Computed values

- Al9LaCa2 in R-3m, rhombohedral, Ba_La defect, substituted fraction x = 1/4: vdW-DF3-opt2 (remark: doubtful: it includes the strain energy of another functional's geometry) energy of substitution 0.82 eV
- MgV2O4 in I41/amd, Au substituting for V, 1 in 8: PBEsol energy of substitution 5.78 eV
- ZnFe4Ti in F-43m, cubic, Ag_Zn defect, substituted fraction x = 1/4: r²SCAN+rVV10 (remark: doubtful: it includes the strain energy of another functional's geometry) energy of substitution 0.46 eV
- Mo3Ta4 in R3m, rhombohedral, W_Mo defect (next to 1 Mo and 7 Ta), substituted fraction x = 1/12: PBEsol energy of substitution 0.16 eV
- MgSr3N in R-3m, rhombohedral, F_N defect, substituted fraction x = 1/7: PBEsol energy of substitution -4.90 eV
- In6Pd in P4/mmm, tetragonal, Ga_In defect (site 1 of 3), substituted fraction x = 1/24: PBEsol energy of substitution 0.11 eV
- YbRbO2 in R-3m, rhombohedral, F_O defect, substituted fraction x = 1/14: SevenNet-l3i5 (machine-learned potential) energy of substitution -3.74 eV
- Cd3Mg3S5Se in Pm, monoclinic, Ag_Mg defect (site 3 of 3), substituted fraction x = 1/6: HSE06 (remark: doubtful: it includes the strain energy of another functional's geometry) energy of substitution 4.13 eV
- SrAl4O7 (strontium dialuminate) in C2/c, monoclinic, Sc_Al defect (site 2 of 2), substituted fraction x = 1/8: r²SCAN energy of substitution -0.25 eV
- Sr2Ag3InBi4 in C222, Pd substituting for Ag (4-fold site), 1 in 9: PET-OMAD-S (machine-learned potential) energy of substitution -0.43 eV
- In2CdS2Se2 in C2, monoclinic, Cl_S defect, substituted fraction x = 1/10: r²SCAN energy of substitution 0.64 eV
- WHfSi2C4 in P3m1, trigonal, Al_Si defect (site 1 of 2), substituted fraction x = 1/8: PBEsol energy of substitution 0.70 eV
- Zr6FeBi2 in P31m, Sb substituting for Bi, 1 in 6: LDA (remark: doubtful: it includes the strain energy of another functional's geometry) energy of substitution -0.81 eV
- Cd2MgS3 in P3m1, trigonal, Bi_S defect (site 1 of 6), substituted fraction x = 1/18: PBEsol+D3(BJ) (remark: doubtful: it includes the strain energy of another functional's geometry) energy of substitution 4.22 eV
- SrLi4As2 in R-3m, rhombohedral, Bi_As defect, substituted fraction x = 1/14: PBEsol energy of substitution 0.86 eV
- L10 PtNi, Ag_Ni defect, substituted fraction x = 1/16: r²SCAN+rVV10 (remark: doubtful: it includes the strain energy of another functional's geometry) energy of substitution 0.87 eV